DFT results

the reaction Al(hfac)(CH3)* → Al(hfac)* + CH3* on Rh(100), hfac: hexafluoroacetylacetonate | harmonic transition-state theory on optB88-vdW//rev-vdW-DF2 (remark: the same calculation in rev-vdW-DF2 missed its lab check on barriers) | log10 of the forward rate constant in s⁻¹ (200 °C): 4.0 | log10 of the forward rate constant in s⁻¹ (300 °C): 5.3 | log10 of the forward rate constant in s⁻¹ (400 °C): 6.3 | log10 of the backward rate constant in s⁻¹ (300 °C, per site at unit coverages): 10.7
reaction CH3N(CH2)CH2CH(CH3)O* → CH3NCH2CH(CH3)O* + CH2* on Al/Cu-terminated θ-CuAl2(101) | harmonic transition-state theory on optB88-vdW//rev-vdW-DF2 (remark: the same calculation in rev-vdW-DF2 missed its lab check on barriers; the surface itself rearranges) | log10 of the forward rate constant in s⁻¹ (200 °C): 2.2 | log10 of the forward rate constant in s⁻¹ (300 °C): 4.3 | log10 of the forward rate constant in s⁻¹ (400 °C): 5.7